Calculations on an O atom (bonded to 3 Ga; 3.93 Å from the defect) at interstitial H (charge -1; as a hydroxyl; nearest metals Ga at 2.3 Å, Zn at 2.8 Å, Ga at 3.0 Å, Ga at 3.1 Å and Ga at 3.1 Å) in amorphous Ga-Zn oxide (Ga:Zn = 5:1) with r2SCAN (remark: not checked against measurements; a learned potential made the glass; metals trap two of the electrons, and in HSE06 such forms are almost never as stable as charge +1; without the cell's charged background, about 0.2 eV higher per unit of positive charge; with the core hole its sign may differ) yield an initial-state O 1s core-level binding energy shift relative to the O average in the defect-free film of 0.33 eV and an initial-state O 1s core-level shift (CLS) from the same atom's binding energy in the pristine structure of -0.49 eV.

Calculations on an O atom (bonded to 2 In and 1 Ga; 3.22 Å from the defect) at an O vacancy (charge +2; the missing O was bonded to 4 In; nearest metals In at 2.1 Å, In at 2.5 Å, In at 2.6 Å, In at 2.7 Å and Zn at 3.6 Å) in amorphous 2:1:1 indium-gallium-zinc oxide with r2SCAN (remark: not checked against measurements; a learned potential made the glass; without the cell's charged background, about 0.2 eV higher per unit of positive charge; with the core hole its sign may differ) yield an initial-state O 1s core-level binding energy shift relative to the O average in the defect-free film of 0.27 eV and an initial-state O 1s core-level shift (CLS) from the same atom's binding energy in the pristine structure of 0.32 eV.

With r2SCAN, we obtain for an O atom (bonded to 1 In, 1 Ga and 2 Zn; 2.70 Å from the defect) at an O vacancy (charge +2; the missing O was bonded to 2 In, 1 Ga and 1 Zn; nearest metals Ga at 2.2 Å, Zn at 2.4 Å, In at 2.4 Å, In at 3.0 Å and Zn at 3.4 Å) in amorphous-phase InGaZnO4 (remark: not checked against measurements; a learned potential made the glass; without the cell's charged background, about 0.2 eV higher per unit of positive charge; with the core hole its sign may differ) an initial-state O 1s core-level binding energy shift relative to the O average in the defect-free film of 0.20 eV and an initial-state O 1s core-level shift (CLS) from the same atom's binding energy in the pristine structure of 0.48 eV.

Calculations on an O atom (bonded to 2 Ga and 1 Zn; 3.38 Å from the defect) at an O vacancy holding two H (charge 0; as two H on metals; the missing O was bonded to 1 In, 1 Ga and 2 Zn; nearest metals Ga at 1.8 Å, Zn at 1.8 Å, Zn at 2.5 Å, In at 2.9 Å and Zn at 3.5 Å) in amorphous In-Ga-Zn oxide (In:Ga:Zn = 1:3:6) with r2SCAN (remark: not checked against measurements; a learned potential made the glass; includes a lasting rearrangement of the glass; with the core hole its sign may differ) yield an initial-state O 1s core-level binding energy shift relative to the O average in the defect-free film of -0.30 eV and an initial-state O 1s core-level shift (CLS) from the same atom's binding energy in the pristine structure of -0.22 eV.

Calculations on an O atom (bonded to 2 Ga and 1 Zn; 2.77 Å from the defect) at an O vacancy holding two H (charge 0; as two H on metals; the missing O was bonded to 1 In and 2 Ga; nearest metals Ga at 2.1 Å, Ga at 2.4 Å, In at 2.5 Å, Ga at 2.9 Å and Ga at 3.3 Å) in amorphous 1:4:1 indium-gallium-zinc oxide with r2SCAN (remark: not checked against measurements; a learned potential made the glass; with the core hole its sign may differ) yield an initial-state O 1s core-level binding energy shift relative to the O average in the defect-free film of 0.20 eV and an initial-state O 1s core-level shift (CLS) from the same atom's binding energy in the pristine structure of -0.03 eV.

With r2SCAN, we obtain for an O atom (bonded to 3 Ga; 2.92 Å from the defect) at interstitial H (charge -1; as H on metal; nearest metals Ga at 1.7 Å, In at 2.0 Å, Ga at 3.1 Å, Ga at 3.2 Å and Ga at 3.2 Å) in amorphous In-Ga oxide (In:Ga = 1:5) (remark: not checked against measurements; a learned potential made the glass; usually not the lowest form at this charge; includes a lasting rearrangement of the glass; without the cell's charged background, about 0.2 eV higher per unit of positive charge; with the core hole its sign may differ) an initial-state O 1s core-level binding energy shift relative to the O average in the defect-free film of 0.08 eV and an initial-state O 1s core-level shift (CLS) from the same atom's binding energy in the pristine structure of -0.03 eV.

Calculations on an O atom (bonded to 3 Ga; 3.38 Å from the defect) at interstitial H (charge +1; as a hydroxyl; nearest metals Ga at 2.5 Å, Ga at 2.6 Å, Ga at 2.9 Å, Ga at 3.0 Å and Ga at 3.3 Å) in amorphous-phase Ga2O3 with r2SCAN (remark: not checked against measurements; a learned potential made the glass; without the cell's charged background, about 0.2 eV higher per unit of positive charge; with the core hole its sign may differ) yield an initial-state O 1s core-level binding energy shift relative to the O average in the defect-free film of 0.21 eV and an initial-state O 1s core-level shift (CLS) from the same atom's binding energy in the pristine structure of 0.01 eV.

Calculations on an O atom (bonded to 1 In and 2 Ga; 2.59 Å from the defect) at interstitial H (charge +1; as a hydroxyl; nearest metals Ga at 2.4 Å, In at 2.7 Å, Ga at 2.8 Å, In at 2.8 Å and In at 2.8 Å) in amorphous 4:2:3 indium-gallium-zinc oxide with r2SCAN (remark: not checked against measurements; a learned potential made the glass; without the cell's charged background, about 0.2 eV higher per unit of positive charge; with the core hole its sign may differ) yield an initial-state O 1s core-level binding energy shift relative to the O average in the defect-free film of 0.42 eV and an initial-state O 1s core-level shift (CLS) from the same atom's binding energy in the pristine structure of 0.09 eV.

Calculations on an O atom (bonded to 1 In and 2 Zn; 2.62 Å from the defect) at interstitial H (charge -1; as a hydroxyl; nearest metals Zn at 2.2 Å, In at 2.4 Å, In at 2.6 Å, Ga at 2.7 Å and Zn at 3.2 Å) in amorphous 4:1:1 indium-gallium-zinc oxide with r2SCAN (remark: not checked against measurements; a learned potential made the glass; the structure isn't a minimum in HSE06; metals trap two of the electrons, and in HSE06 such forms are almost never as stable as charge +1; includes a lasting rearrangement of the glass; without the cell's charged background, about 0.2 eV higher per unit of positive charge; with the core hole its sign may differ) yield an initial-state O 1s core-level binding energy shift relative to the O average in the defect-free film of -0.48 eV and an initial-state O 1s core-level shift (CLS) from the same atom's binding energy in the pristine structure of -0.16 eV.

With r2SCAN, we obtain for an O atom (bonded to 4 In; 3.10 Å from the defect) at an O vacancy (charge +2; the missing O was bonded to 4 In; nearest metals In at 2.5 Å, In at 2.6 Å, In at 2.6 Å, In at 2.8 Å and In at 3.3 Å) in amorphous-phase In2O3 (remark: not checked against measurements; a learned potential made the glass; without the cell's charged background, about 0.2 eV higher per unit of positive charge; with the core hole its sign may differ) an initial-state O 1s core-level binding energy shift relative to the O average in the defect-free film of 0.55 eV and an initial-state O 1s core-level shift (CLS) from the same atom's binding energy in the pristine structure of 0.28 eV.

Calculations on an O atom (bonded to 3 In and 1 Zn; 3.69 Å from the defect) at interstitial H (charge +1; as a hydroxyl; nearest metals Zn at 2.2 Å, In at 2.6 Å, In at 2.7 Å, In at 2.8 Å and In at 2.9 Å) in amorphous 10:1:1 indium-gallium-zinc oxide with r2SCAN (remark: not checked against measurements; a learned potential made the glass; without the cell's charged background, about 0.2 eV higher per unit of positive charge; with the core hole its sign may differ) yield an initial-state O 1s core-level binding energy shift relative to the O average in the defect-free film of -0.14 eV and an initial-state O 1s core-level shift (CLS) from the same atom's binding energy in the pristine structure of 0.11 eV.

Calculations on an O atom (bonded to 4 In; 3.11 Å from the defect) at an O vacancy (charge +2; the missing O was bonded to 3 In and 1 Zn; nearest metals Zn at 2.5 Å, In at 2.6 Å, In at 2.7 Å, In at 2.7 Å and In at 3.0 Å) in amorphous In-Zn oxide (In:Zn = 5:1) with r2SCAN (remark: not checked against measurements; a learned potential made the glass; without the cell's charged background, about 0.2 eV higher per unit of positive charge; with the core hole its sign may differ) yield an initial-state O 1s core-level binding energy shift relative to the O average in the defect-free film of 0.94 eV and an initial-state O 1s core-level shift (CLS) from the same atom's binding energy in the pristine structure of 0.25 eV.